a free-standing (101) film of 5 cation layers cut from tetragonal (P42/nmc) ZrO2, indexed on a 3.6 × 3.6 × 5.2 Å cell, with 1 NH3 taken up on each face per 45 Å² cell / r2SCAN+rVV10 (remark: not checked against measurements) / in-plane surface stress τ in the direction of the 7.19 Å cell vector (positive in tension) 3.43 N/m / surface stress τ transverse to the 7.19 Å unit-cell edge (τ > 0 tensile) 2.96 N/m / shear surface stress abs(f_12) (axis 1 along the 7.19 Å lattice vector) 1.62 N/m